Computed values

[r2SCAN] OsPbO3 (space group No. 227), dilute-limit Co incorporation (remark: it replaces Os): enthalpy of solution at saturation = -0.08 eV, solute-induced volume change = -5.1 Å³ per solute atom
[r2SCAN] famatinite Cu3SbS4 (space group I-42m), dilute Mn solute (remark: it replaces Sb): enthalpy of solution at saturation = 0.10 eV, solute-induced volume change = -12.1 Å³ per solute atom, impurity magnetic moment = 3.7 μ_B
[r2SCAN] Pd5MgP (space group No. 123), dilute-limit S incorporation (remark: it replaces P): enthalpy of solution at saturation = 0.20 eV, solute-induced volume change = 1.0 Å³ per solute atom
[r2SCAN] Sn4Ni3 (space group No. 12), dilute-limit Fe incorporation (remark: it replaces Ni): enthalpy of solution at saturation = 0.58 eV, solute-induced volume change = 4.1 Å³ per solute atom, impurity magnetic moment = 2.6 μ_B
[r2SCAN] HfCrP (space group Pnma), dilute Si solute (remark: it replaces P): enthalpy of solution at saturation = -0.21 eV, solute-induced volume change = 3.2 Å³ per solute atom
[r2SCAN] rock-salt zirconium nitride, dilute-limit Rh incorporation (remark: it replaces Zr): enthalpy of solution at saturation = 2.47 eV, solute-induced volume change = -0.3 Å³ per solute atom, impurity magnetic moment = 1.4 μ_B, strongest solute–vacancy binding energy among neighboring sites = 0.44 eV
[r2SCAN] Co2FeAl (space group Fm-3m), dilute Sc solute (remark: it replaces Fe): enthalpy of solution at saturation = 0.43 eV, solute-induced volume change = 6.6 Å³ per solute atom, impurity magnetic moment = -0.3 μ_B
[r2SCAN] diniobium carbide (space group No. 62), dilute-limit Sb incorporation (remark: it replaces Nb): enthalpy of solution at saturation = 3.48 eV, solute-induced volume change = 2.1 Å³ per solute atom